DFT results

Formula  Case  Method  Remark  Result
Si(100)-2×1 slab with the dangling bond of every dimer atom saturated by one H  reaction Si-H* + Si2Cl6 → Si-Cl* + SiH(SiCl3)Cl2 (ligand's swap with surface hydrogen; SiCl3 = trichlorosilyl), 1.18 nm² supercell  r2SCAN+rVV10  not checked against measurements  adsorption energy before reaction (negative if bound) -0.50 eV; reaction energy (from the separated reactants to the separated products) 0.03 eV; reaction energy (from the separated reactants to the adsorbed products, before desorption) -0.37 eV; desorption energy of the gaseous product 0.41 eV
F-terminated Si0.5Ge0.5(100)-(2×1) surface with one F per dimer atom  etch step (*Ge)SiF3 + H(g) → *Ge• + SiHF3(g) (H• breaking the last Si-Ge back bond, from the Si side; once the site has reacted with 2 F2), initial bond lengths at one Si site: Si–F 1.56, 1.59, 1.59 Å, Si–Ge 2.36 Å, cell area 1.22 nm²  HSE06-D3(BJ)//r2SCAN+rVV10 with a ωB97M-V cluster correction  not checked against measurements; one random arrangement of the alloy  adsorption energy before reaction (negative if bound) 0.00 eV